{"compound": "wolframite-type MgMoO4", "space_group": "P2/c", "system": "Ag substituting for Mo, 1 in 4", "method": "r2SCAN+D3(BJ)-ATM", "net spin moment of the cell [μB]": 1, "largest spin moment on one atom [μB]": 0.409}
{"compound": "orthorhombic Cs₂SbTl(100) surface", "space_group": "Imm2", "system": "thickness t = 9.2 Å", "method": "GGA-PBEsol", "electron affinity [eV]": 1.23}